compound; case; functional; reaction ZPE change, ΔZPE_rxn (product minus separated reactants) [eV]
dimer-reconstructed Si(100)-(2×1) surface with each dimer atom capped by one H; "etch step H(g) → H (on its neighbour Ge), with the surface's Si-Ge parted (the first reaction of H• near the Si-Ge back bond of (*Ge)2(*SiH)SiH; Ge in place of two of the site's Si neighbours), in-plane supercell area: 1.18 nm2"; r²SCAN+rVV10; 0.18